DFT results

Calculations on an O atom (bonded to 1 In and 2 Ga; 2.51 Å from the defect) at an O vacancy holding two H (charge 0; as two H on metals; the missing O was bonded to 2 Ga and 1 Zn; nearest metals Ga at 1.8 Å, Ga at 2.4 Å, Zn at 2.6 Å, Ga at 3.0 Å and Ga at 3.6 Å) in non-crystalline In–Ga–Zn oxide with [In]:[Ga]:[Zn] = 1:4:1 with r2SCAN meta-GGA (remark: not checked against measurements; a learned potential made the glass; includes a lasting rearrangement of the glass; with the core hole its sign may differ) yield an O 1s binding energy shift without final-state effects, relative to the O average in the defect-free film of 0.46 eV and an O 1s binding energy shift in the initial-state approximation, relative to the same atom without the defect of 0.56 eV. With r2SCAN meta-GGA, we obtain for an O atom (bonded to 2 Ga; to 3 Ga without the defect; 1.53 Å from the defect) at interstitial H (charge +1; as a hydroxyl; nearest metals Ga at 2.3 Å, Ga at 2.5 Å, Ga at 2.5 Å, Ga at 2.9 Å and Zn at 3.0 Å) in non-crystalline In–Ga–Zn oxide with [In]:[Ga]:[Zn] = 2:3:1 (remark: not checked against measurements; a learned potential made the glass; includes a lasting rearrangement of the glass; without the cell's charged background, about 0.2 eV higher per unit of positive charge; with the core hole its sign may differ) an O 1s binding energy shift without final-state effects, relative to the O average in the defect-free film of -0.05 eV and an O 1s binding energy shift in the initial-state approximation, relative to the same atom without the defect of -0.26 eV. With r2SCAN meta-GGA, we obtain for an O atom (bonded to 1 In and 3 Zn; 3.23 Å from the defect) at an O vacancy (charge 0; the missing O was bonded to 4 Zn; nearest metals Zn at 1.6 Å, Zn at 1.8 Å, Zn at 1.8 Å, Zn at 2.2 Å and Zn at 2.7 Å) in a-InZnO (In:Zn = 1:5) (remark: not checked against measurements; a learned potential made the glass; it may ionize in a larger cell; with the core hole its sign may differ) an O 1s binding energy shift without final-state effects, relative to the O average in the defect-free film of 0.04 eV and an O 1s binding energy shift in the initial-state approximation, relative to the same atom without the defect of -0.01 eV. Calculations on an O atom (bonded to 2 Ga and 1 Zn; 3.90 Å from the defect) at interstitial H (charge -1; as a hydroxyl; nearest metals Ga at 2.4 Å, Zn at 2.4 Å, Zn at 2.5 Å, Ga at 3.0 Å and Ga at 3.4 Å) in a-GaZnO (Ga:Zn = 2:1) with r2SCAN meta-GGA (remark: not checked against measurements; a learned potential made the glass; metals trap two of the electrons; includes a lasting rearrangement of the glass; without the cell's charged background, about 0.2 eV higher per unit of positive charge; with the core hole its sign may differ) yield an O 1s binding energy shift without final-state effects, relative to the O average in the defect-free film of -0.16 eV and an O 1s binding energy shift in the initial-state approximation, relative to the same atom without the defect of 0.20 eV.